DFT results

## triclinic InBiSbTe (P-1, #2)
LDA results
electronic DOS in a window of about ±0.4 eV centered on the Fermi energy: 0.355 states/eV per atom